DFT results

Experiment gives HfGeO4 (I41/a) a bulk modulus of 242 GPa. We ran PET-OMAD-S (machine-learned potential) on HfGeO4 in Cmmm and found that its bulk modulus B0 is 221 GPa.
We ran r2SCAN on orthorhombic SnPb₃STeSe₂ in Pmm2 and found that its calculated energy band gap is 0.49 eV.
When orthorhombic ordered Sn₀.₂₅Si₀.₇₅ in Cmcm (-0.75% biaxial strain in the (100) plane) is calculated with r2SCAN (remark: doubtful), the strain energy is 1.254 meV/atom.
We ran r2SCAN on monoclinic YCoNi₃Sn in P2/m (remark: doubtful: a missing or small moment may come from starting with too little spin, or none) and found that its crystal density is 8.219 g/cc, its average nearest-neighbor distance is 2.500 Å, its lattice parameter a is 4.986 Å, its lattice parameter b is 4.060 Å, its length of lattice vector c is 5.042 Å and its conventional-cell β is 118.8 deg.